First-principles data

monoclinic Ga4 Se7 Sr1(012) surface (Pc, monoclinic) by r²SCAN+rVV10 (remark: perhaps lowered by a distortion) → γ$_{surf}$ 0.57 J m⁻²
orthorhombic Ag1 La1 Ni1 (Cmcm, orthorhombic) by DFT-PBEsol → calculated density 8.31 g cm⁻³, decomposition energy ΔE$_d$ (compound minus competing phases) 28 meV atom⁻¹, Fermi-level density of states 0.73 per eV per atom